Simulation summary

Task: estimate the DFT (r2SCAN) result for the point defect Co_Si[0] (next to 5 Co, 2 Fe and 6 Si) in FeCo3Si4 (R3, no. 146) (32-site supercell).
Answer: mean outward NN displacement Δr around the defect 0.001 Å and displacement d_max of the most displaced host atom 0.106 Å

Task: estimate the DFT (r2SCAN) result for a neutral Ir-on-Rh antisite in Ti2Ir3Rh3 (P-6m2) (24-atom cell).
Answer: mean outward NN displacement Δr around the defect -0.002 Å and displacement d_max of the most displaced host atom 0.013 Å

Q: What does DFT (r2SCAN) give for a neutral Bi vacancy in PdNiIn2Bi (P3m1) (30-atom cell)?
A: The mean outward NN displacement Δr around the defect is -0.139 Å and the displacement d_max of the most displaced host atom is 0.390 Å.

Q: What does hybrid DFT (HSE06) give for a neutral O vacancy (site 1 of 4) in ZnAl4O7 (C2/c) (48-atom cell)?
A: The mean outward NN displacement Δr around the defect is -0.154 Å and the displacement d_max of the most displaced host atom is 0.160 Å.

Q: What does DFT-PBEsol give for the point defect V_Ni[0] in Co2NiAl (I-4m2, no. 119) (32-site supercell)?
A: The mean outward NN displacement Δr around the defect is -0.032 Å and the displacement d_max of the most displaced host atom is 0.079 Å.

Task: estimate the DFT (r2SCAN) result for the point defect As_Rh[0] (12-fold site) in SrRh6SiAs3 (P-6m2, no. 187) (33-site supercell).
Answer: mean outward NN displacement Δr around the defect 0.042 Å and displacement d_max of the most displaced host atom 0.203 Å

Task: estimate the DFT-PBEsol result for the point defect V_Pb[0] in Pb2FeNbO6 (Amm2, no. 38) (30-site supercell) (remark: not the ground state).
Answer: mean outward NN displacement Δr around the defect 0.092 Å and displacement d_max of the most displaced host atom 0.275 Å

Task: estimate the DFT (r2SCAN) result for a neutral Ba vacancy (site 1 of 2) in Ba3Y2MoO9 (P-3m1) (30-atom cell).
Answer: mean outward NN displacement Δr around the defect 0.058 Å and displacement d_max of the most displaced host atom 0.117 Å

Task: estimate the DFT (r2SCAN) result for the point defect V_Au[0] (5-fold site) in La2RhAu3Zn4 (P-4m2, no. 115) (30-site supercell).
Answer: mean outward NN displacement Δr around the defect -0.216 Å and displacement d_max of the most displaced host atom 0.284 Å

Q: What does DFT (r2SCAN) give for the point defect Ga_Al[0] (site 2 of 2) in ordered Ga0.5Al0.5Sb (C222, no. 21) (24-site supercell)?
A: The mean outward NN displacement Δr around the defect is -0.009 Å and the displacement d_max of the most displaced host atom is 0.010 Å.

Q: What does DFT (r2SCAN) give for a neutral C vacancy (site 8 of 8) in Ta3Si5C8 (Pm) (32-atom cell)?
A: The mean outward NN displacement Δr around the defect is -0.139 Å and the displacement d_max of the most displaced host atom is 0.272 Å.

Task: estimate the DFT (r2SCAN) result for a neutral Co vacancy in LaCoAs2 (I4/mmm) (32-atom cell).
Answer: mean outward NN displacement Δr around the defect -0.068 Å

Task: estimate the DFT-PBEsol result for the point defect V_P[0] in UPS (P4/nmm, no. 129) (24-site supercell).
Answer: mean outward NN displacement Δr around the defect 0.015 Å and displacement d_max of the most displaced host atom 0.081 Å

Q: What does hybrid DFT (HSE06) give for the point defect Co_N[0] in K2NaCoN6O12 (Fm-3, no. 202) (44-site supercell)?
A: The mean outward NN displacement Δr around the defect is 0.365 Å and the displacement d_max of the most displaced host atom is 0.368 Å.

Q: What does DFT (r2SCAN) give for the point defect V_La[0] in Ba2La2CoTe2O12 (R-3, no. 148) (38-site supercell)?
A: The mean outward NN displacement Δr around the defect is 0.161 Å and the displacement d_max of the most displaced host atom is 0.262 Å.

Q: What does DFT (r2SCAN) give for a neutral Zn vacancy in MgZn2S3 (Cmc21) (48-atom cell)?
A: The mean outward NN displacement Δr around the defect is 0.003 Å and the displacement d_max of the most displaced host atom is 0.065 Å.